Li4Ga3H12(BH4) (Cm)
functional: derived from the RPA on formation and cohesion (on PBEsol's orbitals)
formation energy per H atom by the RPA: -0.23 eV

Li3Ga2H8(BH4) (C2)
functional: derived from the RPA on formation and cohesion (on PBEsol's orbitals)
formation energy per H atom by the RPA: -0.27 eV